{"compound": "bare RuAl(110)", "system": "ordered monolayer of the alcohol C10H5F17O (R-OH → RO* + ½ H2, R = 1H,1H,2H,2H-perfluorodecyl), 2.28 molecules per nm², 2 per cell", "method": "r²SCAN+rVV10 on rev-vdW-DF2 geometries", "remark": "this kind of calculation missed its lab check; r2SCAN+rVV10's magnetism here may be an artefact; such changes were mostly too negative", "work function shift ΔΦ on coating [eV]": -0.83}